First-principles data

the learned potential PET-OMATPES predicts that UBN2 (space group P2_1/m) has a MLIP energy of the lowest competing structure found relative to the crystal (both relaxed with the same MLIP) of -8 meV/atom.
the learned potential PET-MAD predicts that Ge2H7Cl3 (space group P1) has a MLIP energy of the lowest competing structure found relative to the crystal (both relaxed with the same MLIP) of -10 meV/atom.
the learned potential PET-OMATPES predicts that perovskite MnVO3 (space group Pnma) has a MLIP energy of the lowest competing structure found relative to the crystal (both relaxed with the same MLIP) of 1 meV/atom.
the learned potential PET-OMATPES predicts that KPdCrF6 (space group R-3m) has a MLIP energy of the lowest competing structure found relative to the crystal (both relaxed with the same MLIP) of -41 meV/atom.
the learned potential PET-OMATPES predicts that Gd3PdAl5 (space group P-62m) has a MLIP energy of the lowest competing structure found relative to the crystal (both relaxed with the same MLIP) of 141 meV/atom.
the learned potential PET-MAD gives (POCl3)(Cl2) (space group P2_1/m) a MLIP energy of the lowest competing structure found relative to the crystal (both relaxed with the same MLIP) of 4 meV/atom.
the learned potential PET-OMATPES predicts that K2VH7 (space group P3m1) has a MLIP energy of the lowest competing structure found relative to the crystal (both relaxed with the same MLIP) of -138 meV/atom.
the learned potential PET-OMATPES predicts that MnNi4P (space group P3m1) has a MLIP energy of the lowest competing structure found relative to the crystal (both relaxed with the same MLIP) of -69 meV/atom.
the learned potential PET-MAD gives Ta2Te (space group P4/nmm) a MLIP energy of the lowest competing structure found relative to the crystal (both relaxed with the same MLIP) of 117 meV/atom.
the learned potential PET-OMATPES gives Rb3Sb2 (space group P4/mbm) a MLIP energy of the lowest competing structure found relative to the crystal (both relaxed with the same MLIP) of -29 meV/atom.
the learned potential PET-OMATPES predicts that UWCN (space group Pnma) has a MLIP energy of the lowest competing structure found relative to the crystal (both relaxed with the same MLIP) of 84 meV/atom.
the learned potential PET-OMATPES predicts that Mg3Ni4O8 (space group R-3m) has a MLIP energy of the lowest competing structure found relative to the crystal (both relaxed with the same MLIP) of 45 meV/atom.
the learned potential PET-MAD predicts that CsRb2(BF4)F2 (space group P-4m2) has a MLIP energy of the lowest competing structure found relative to the crystal (both relaxed with the same MLIP) of -55 meV/atom.
the learned potential PET-OMATPES gives V2SiO4 (space group Fd-3m) a MLIP energy of the lowest competing structure found relative to the crystal (both relaxed with the same MLIP) of 29 meV/atom.
the learned potential PET-OMATPES gives Pd(BF4)F (space group Cmcm) a MLIP energy of the lowest competing structure found relative to the crystal (both relaxed with the same MLIP) of -50 meV/atom.
the learned potential PET-OMATPES predicts that Rb2Co3Pd14 (space group R-3m) has a MLIP energy of the lowest competing structure found relative to the crystal (both relaxed with the same MLIP) of 60 meV/atom.